crystal & system & functional & remark & result \\
\hline
MgCp2 adsorbed on bare InP(110) & coverage 0.68 per nm², intact & HSE06-D3//r²SCAN+rVV10 & the same calculation in r2SCAN+rVV10 missed its lab check; partly dissociated, with a bond stretched by over 18% & adsorption energy (negative if bound) -1.47 eV \\
Ru(acac)3 on RuAl(110) with a mixed Al/Ru termination & acac: acetylacetonate & RPBE//rev-vdW-DF2 & the same calculation in rev-vdW-DF2 missed its lab check & adsorption energy (negative if bound) 0.01 eV; formation energy (against Ru(s), CH4(g), H2O(g) and H2(g)) 19.98 eV \\
O2 adsorbed on Ge(111)-(1×1)-H with monolayer H termination of the top Ge atoms & coverage 0.80 per nm², intact & RPBE-D3//r²SCAN+rVV10 & not checked against measurements; at best metastable, as a reacted form is lower in r2SCAN+rVV10 & adsorption energy (negative if bound) -0.07 eV \\
N/m-WO3(001) (bare surface) & coverage 0.92 per nm² & r²SCAN+rVV10 & not checked against measurements; at best metastable, as a reacted form is lower in r2SCAN+rVV10 & adsorption energy (negative if bound) -1.79 eV; adsorption energy (against half a free N2 molecule) 3.00 eV \\
SiH4 adsorbed on Si-terminated NiSi2(111) precovered with 5.2 CH2CHCH2 per nm² & 1.15 nm² cell & r²SCAN+rVV10//rev-vdW-DF2 & the same calculation in rev-vdW-DF2 missed its lab check on clean surfaces; the surface itself rearranges; the layer has a lower arrangement that the search missed; the search may have missed a lower arrangement of the layer & adsorption energy (negative if bound) -0.23 eV; change in adsorption energy from the clean surface (positive if weaker) -0.03 eV \\
Rh(100) with adsorbed CH2CHCHCH2 & - & rev-vdW-DF2 & this method missed its lab check & adsorption energy (negative if bound) -2.72 eV; formation energy (against CH4(g) and H2(g)) 2.05 eV \\
Ni(CO)4/Ni2Al3(10-11) (Al-terminated) & - & rev-vdW-DF2 & this method missed its lab check & adsorption energy (negative if bound) -2.14 eV; formation energy (against Ni(s), CH4(g), H2O(g) and H2(g)) 6.01 eV \\
EtOH adsorbed on bare tetragonal SrTiO3(001), TiO2-ended & coverage 0.83 per nm², intact & rev-vdW-DF2//r²SCAN+rVV10 & the real surface's reconstruction is left out & adsorption energy (negative if bound) -1.07 eV \\
PF3 adsorbed on Al-terminated NiAl(100) & - & RPBE//rev-vdW-DF2 & the same calculation in rev-vdW-DF2 missed its lab check & adsorption energy (negative if bound) -1.61 eV; formation energy (against HF(g), PH3(g) and H2(g)) -2.63 eV \\
SiH3CH3 adsorbed on Si-terminated Mo3Si(110) precovered with 7.4 CH3 per nm² & 1.35 nm² cell & rev-vdW-DF2 & this method missed its lab check on clean surfaces; the layer rearranges into a higher form than its reference, and a lower one may exist; the layer has a lower arrangement that the search missed & adsorption energy (negative if bound) -0.31 eV; change in adsorption energy from the clean surface (positive if weaker) 1.12 eV \\
Mo(PhMe)2 adsorbed on Mo(110) precovered with 1.1 PhMe per nm² & 1.75 nm² cell & r²SCAN+rVV10//rev-vdW-DF2 & the same calculation in rev-vdW-DF2 missed its lab check on clean surfaces & adsorption energy (negative if bound) -1.95 eV; change in adsorption energy from the clean surface (positive if weaker) 0.39 eV \\
atomic Br adsorbed on Si-terminated TaSi2(10-12) precovered with 3.9 Cl per nm² & 1.53 nm² cell & rev-vdW-DF2 & this method missed its lab check on clean surfaces & adsorption energy (negative if bound) -3.11 eV; change in adsorption energy from the clean surface (positive if weaker) 0.06 eV \\
atomic chlorine adsorbed on the Si-terminated (10-12) surface of NbSi2 with 6.5 preadsorbed bromine atoms per nm² & 1.53 nm² cell & RPBE//rev-vdW-DF2 & the same calculation in rev-vdW-DF2 missed its lab check on clean surfaces; the surface itself rearranges & adsorption energy (negative if bound) -2.32 eV; change in adsorption energy from the clean surface (positive if weaker) 0.90 eV \\
Pt(111) with adsorbed CH3CH(CH3)OH & - & r²SCAN+rVV10//rev-vdW-DF2 & the same calculation in rev-vdW-DF2 missed its lab check & adsorption energy (negative if bound) -0.95 eV; formation energy (against CH4(g), H2O(g) and H2(g)) 1.42 eV \\
Ru(EtCp)2 adsorbed on bare monoclinic HfO2(001) & coverage 0.95 per nm², intact & r²SCAN+rVV10 & not checked against measurements; partly dissociated, with a bond stretched by over 18%; the surface is metastable, as it has a lower form; a bond of the surface opens & adsorption energy (negative if bound) -1.38 eV \\
hexafluoroacetylacetone (enol) adsorbed on fluorinated rutile TiO2(110), with 5.2 terminal F and 5.2 bridging F per nm² & coverage 0.87 per nm², intact & r²SCAN+rVV10 & not checked against measurements; depends on the slab's thickness; the surface is metastable, as it has a lower form & adsorption energy (negative if bound) -0.60 eV \\